clean Ge(001)-(2×1) surface, band of the bend of GeH bonded to three Ge (2 modes per cell) at the reacting site after the step Si2H6(g) → Si2H5* + H* (at neighbouring atoms of two dimers in one row (bare Ge and bare Ge)), computational cell 2.6 nm² in area
functional: r²SCAN+rVV10
remark: the product may have lower forms
harmonic wavenumber of the band's lowest mode: 552 cm-1
harmonic wavenumber of the band's highest mode: 562 cm-1

hydrogenated silicon-rich silicon nitride (SRN, a-SiN:H, H atomic fraction 13%) represented by Si52N56H16, reaction Si-Si + HF → Si-F + H-Si of one molecule with one Si-Si bond, at one 2.6 Å Si–Si bond selected for a low-lying TS, attacked centre linked to 2 N and 2 Si, leaving centre to 1 N and 3 Si with its back bonds at 109°, 112° and 126° to that bond
functional: r²SCAN+rVV10
remark: barely checked against measurements; the glass is a bond-switching model; probably about 0.2 eV too low, to judge by coupled cluster on molecules
transition-state energy (relative to the free gas and the empty glass): 0.22 eV
activation barrier (from the molecule's lowest state beside the bond): 0.95 eV